Simulation summary

DFT-r2SCAN run on AgTiVO5 [Pnma, #62] finished: ΔH_f = -2.37 eV atom⁻¹
r²SCAN+U run on IrV2O5 [P4/mmm, #123] finished: site magnetic moment (max.) = 0.90 Bohr magnetons, net magnetization = 0.00 T, magnitude of the spin polarization at the Fermi level = 0.00 %, energy by which FM order is favored over the best competing order = -134 meV per magnetic atom
the RPA on formation and cohesion (on r²SCAN's orbitals) run on LaY2H6 [Immm] finished: energy of formation from the elements within the RPA = -0.72 eV atom⁻¹
DFT-r2SCAN run on Fe7Al [C2/m, #12] finished: rigidity modulus = 89 GPa, elastic modulus (E) = 226 GPa
r²SCAN+DMFT at 600 K, paramagnetic run on V2SiO4 [Pnma, #62] finished: maximum root-mean-square z component of the instantaneous local moment in DMFT = 3.01 Bohr magnetons, largest long-lived local moment along one axis in paramagnetic DMFT = 2.95 Bohr magnetons, DMFT band gap in the paramagnetic phase = 3.5 eV
r²SCAN+U run on BaPbGa2O5 [Imma, #74], no spin finished: mean atomic volume = 13.2 Å3/atom
DFT-r2SCAN run on CuGa2VN4 [Pc, #7] finished: ΔH_f = -0.57 eV atom⁻¹
r²SCAN+rVV10 run on InAlSe2S [C2/m] finished: calculated direct band gap = 1.30 eV